DFT-r2SCAN predicts that AuPd₂V in P4/mmm has an electronic density of states near the Fermi level (within about 0.2 eV) of 0.833 states/eV per atom and an average Fermi velocity of 4.317 10⁵ m/s. DFT-HSE06 gives VCrGaC in P-3m1 (remark: doubtful: it includes the strain energy of another functional's geometry) a heat of formation of -0.1 eV atom⁻¹. LMBJ predicts that gallium(III) sulfide in Cm (uniaxially strained by +1.6% along [001], zero transverse strain) (remark: doubtful) has a hole effective mass mh* harmonically averaged over directions of 1.377 m_0. DFT-PBEsol gives Ru₂DyBP in Cmcm ((001) in-plane biaxial strain of -1.5%) a calculated electronic band gap of 0.0 eV.